Computed values

| Formula | Space group | Functional | Result |
|---|---|---|---|
| La2BiS | R-3m, No. 166 | r2SCAN+rVV10 | DOS at E_F with SOC 0.52 per eV per atom |
| Sc3SbTe2 | C2/c | r2SCAN+rVV10 | DOS at E_F with SOC 0.56 per eV per atom |
| Ba2AuHfTe5 | Cmc21, No. 36 | r2SCAN+rVV10 | DOS at E_F with SOC 0.27 per eV per atom |
| MgIr5Ga4 | P4/mmm, No. 123 | DFT (r2SCAN) | DOS at E_F with SOC 0.15 per eV per atom |
| ordered Mg1.5Zn0.5Pt | Pnma, No. 62 | DFT (r2SCAN) | DOS at E_F with SOC 0.31 per eV per atom; cohesion energy calculated with SO coupling 3.48 eV per atom |
| Hf7Sb2As2 | Imm2, No. 44 | DFT (r2SCAN) | DOS at E_F with SOC 0.63 per eV per atom |
| FeNi6Au | P4/mmm, No. 123 | DFT (r2SCAN) | DOS at E_F with SOC 0.77 per eV per atom |
| Sr2ScAg3Sb4 | P-4m2, No. 115 | r2SCAN+rVV10 | DOS at E_F with SOC 0.41 per eV per atom |
| Rh2TaGe | Cmcm, No. 63 | DFT (r2SCAN) | DOS at E_F with SOC 0.33 per eV per atom |
| Ba2AuZn4Ga3 | P-4m2 | DFT (r2SCAN) | DOS at E_F with SOC 0.39 per eV per atom |
| BaPt3Au2 | P6/mmm, No. 191 | DFT (r2SCAN) | DOS at E_F with SOC 0.63 per eV per atom |
| SrAu6In2Al2 | C2/m | DFT (r2SCAN) | DOS at E_F with SOC 0.33 per eV per atom |